Calculated properties

- amorphous Si3N4 with 4.3 NH2 and 4.3 NH per 100 Å² of surface, reaction Mo(NtBu)2(NMe2)2 → MoC12H30N4* (in which the surface's N-Si bond parts; Mo(NtBu)2(NMe2)2 = bis(tert-butylimido)bis(dimethylamido)molybdenum), 2.33 nm² cell, gas at 10 Pa: transition-state theory on rev-vdW-DF2//r2SCAN+rVV10 (remark: this method missed its lab check on sticking probabilities; its edge-sharing tetrahedra may be unusually reactive; one patch of a glass that a learned potential made; other bonds change too; the slab has a lower form; with estimated vibrations) log10 of net reaction events per site per second at 150 °C, disregarding competing reactions -11.2, log10 of net reaction events per site per second at 250 °C, disregarding competing reactions -10.0, log10 of net reaction events per site per second at 350 °C, disregarding competing reactions -9.2, log10 of net reaction events per site per second at 450 °C, disregarding competing reactions -8.7
- bare W(110), reaction [C5H14NSi]* + HfI4 → I* + [C5H14NSi]HfI3* at a full inhibitor layer of (dimethylamino)trimethylsilane (bound by SiMe3(NMe2) → SiC5H14N* + ½ H2; 2.0 per nm²), 1.48 nm² cell, gas at 10 Pa: transition-state theory on optB88-vdW//r2SCAN+rVV10 (remark: not checked against measurements; the product can fall back, so it assumes a further step that takes 1 s; the top may be a constrained point on the way into the layer; with estimated vibrations) log10 of net reaction events per site per second at 150 °C, disregarding competing reactions -10.6, log10 of net reaction events per site per second at 250 °C, disregarding competing reactions -10.9, log10 of net reaction events per site per second at 350 °C, disregarding competing reactions -11.4
- clean Pt(111), reaction Hf(NMe2)4 → C8H23HfN4* + H* (by C-H scission; Hf(NMe2)4 = tetrakis(dimethylamido)hafnium) at a full inhibitor layer of bis(dimethylamino)dimethylsilane (bound by SiMe2(NMe2)2 → SiC6H17N2* + ½ H2; 1.2 per nm²), 1.67 nm² cell, gas at 10 Pa: transition-state theory on rev-vdW-DF2//r2SCAN+rVV10 (remark: not checked against measurements; an unconfirmed saddle; assumes that the H is carried off; other bonds change too; with estimated vibrations) log10 of net reaction events per site per second at 150 °C, disregarding competing reactions -1.1, log10 of net reaction events per site per second at 250 °C, disregarding competing reactions -2.1, log10 of net reaction events per site per second at 350 °C, disregarding competing reactions -2.7
- H-capped silicon (100)-(2×1) surface, one H on each atom of the dimers, reaction Si-H* + Ru(PhEt)(Et-chd) → Si-Ru(Et-chd)(PhEt·H)* (Ru(PhEt)(Et-chd) = (1-ethyl-1,4-cyclohexadiene)(ethylbenzene)ruthenium), 1.18 nm² cell, gas at 10 Pa: transition-state theory on rev-vdW-DF2//r2SCAN+rVV10 (remark: this method missed its lab check on sticking probabilities; a higher saddle may lie on the way; a lower path may exist; crowded by its periodic images; the path runs on past a lower product; the product can fall back, so it assumes a further step that takes 1 s; with estimated vibrations) log10 of net reaction events per site per second at 150 °C, disregarding competing reactions -19.9, log10 of net reaction events per site per second at 250 °C, disregarding competing reactions -19.4, log10 of net reaction events per site per second at 350 °C, disregarding competing reactions -19.0, log10 of net reaction events per site per second at 450 °C, disregarding competing reactions -18.7